Computed values

compound & space group & theory & ħω_p [eV] & square root of the mean-square Fermi velocity [×10⁵ m/s] & ρ·λ [×10⁻¹⁶ Ω m²] & ω$_p$,min [eV] & maximum Drude plasma frequency [eV] & ρλ product along the best axis [×10⁻¹⁶ Ω m²] \\
\hline
MoCo8 & I4/mmm & r²SCAN & 4.33 & 2.90 & 8.32 & 3.85 & 5.16 & 5.91 \\
Rb$_3$Se$_8$SnU$_3$ & No. 166 & r2SCAN+rVV10 & 1.18 & 2.39 & 87.8 & 0.03 & 1.45 & 58.6 \\
CaNiSiN & P4/nmm & r²SCAN & 3.47 & 5.36 & 23.0 & 2.54 & 3.84 & 19.3 \\
AgAu5Si & P4/mmm & r²SCAN & 7.21 & 11.2 & 11.0 & 7.20 & 7.22 & 10.9 \\
Cu$_2$LaMg$_5$ & No. 71 & r²SCAN & 5.08 & 6.14 & 12.6 & 4.35 & 5.71 & 9.70 \\
B$_4$MgTa & No. 191 & r²SCAN & 5.79 & 6.58 & 10.6 & 5.11 & 6.10 & 9.49 \\
Ti$_5$Zn$_6$Zr & No. 71 & r²SCAN & 1.42 & 2.25 & 58.8 & 1.17 & 1.62 & 44.7 \\
LaSnSe & I4/mmm & r2SCAN+rVV10 & 4.71 & 7.23 & 19.9 & 1.29 & 5.70 & 14.0 \\
FeTiV$_4$ & No. 12 & r²SCAN & 3.25 & 2.81 & 14.4 & 3.18 & 3.34 & 13.5 \\
MgZr2In5 & Pbam & r²SCAN & 4.42 & 6.74 & 19.0 & 4.13 & 4.74 & 17.8 \\
Co$_2$NTi$_6$ & No. 14 & r²SCAN & 1.51 & 1.25 & 28.9 & 1.35 & 1.61 & 24.8 \\
C$_2$FeSc & No. 129 & r²SCAN & 2.97 & 3.57 & 21.9 & 1.66 & 3.44 & 16.5 \\
AuGaPSr$_2$ & No. 11 & r2SCAN+rVV10 & 2.63 & 4.56 & 37.1 & 1.26 & 3.99 & 19.6 \\
Ir$_3$Sn$_2$Sr & No. 191 & r²SCAN & 4.90 & 6.58 & 15.4 & 2.65 & 7.61 & 7.16 \\
Mn$_2$Rb$_3$Se$_4$ & No. 15 & r2SCAN+rVV10 & 0.84 & 1.73 & 145 & 0.31 & 1.39 & 62.7 \\
YPdAl4Ge2 & R-3m & r²SCAN & 3.76 & 7.32 & 27.7 & 2.57 & 4.23 & 21.2 \\
SSb$_3$Te$_4$Y$_8$ & No. 166 & r2SCAN+rVV10 & 3.01 & 5.02 & 29.1 & 2.84 & 3.09 & 27.6 \\
Bi$_2$Ti$_9$Zn & No. 123 & r²SCAN & 1.38 & 1.28 & 35.8 & 1.17 & 1.47 & 32.1 \\
GdInNi & No. 189 & r²SCAN & 3.68 & 4.40 & 17.4 & 3.10 & 4.62 & 10.8 \\
Si$_3$Y$_4$Zn & No. 25 & r²SCAN & 2.62 & 3.53 & 27.1 & 1.69 & 3.75 & 13.5 \\
Ba4Cu & Cmce & r2SCAN+rVV10 & 1.51 & 2.45 & 58.4 & 1.23 & 1.88 & 42.1 \\
MnNiPd$_{14}$ & No. 123 & r²SCAN & 4.97 & 3.71 & 9.59 & 4.60 & 5.15 & 8.97 \\
Ba$_3$O$_9$ScTi$_2$ & No. 164 & r²SCAN & 1.38 & 1.70 & 47.0 & 1.04 & 1.52 & 39.0 \\
La2ZrRh4Sb3 & P-4m2 & r²SCAN & 2.05 & 2.13 & 28.1 & 1.45 & 2.29 & 22.4 \\